Computed values

We ran PBE on B3 zinc(II) oxide (remark: doubtful) and found that its theoretical band gap E$_{g}$ is 0.71 eV. Measurements on it find a band gap of 3.27 eV (zinc blende).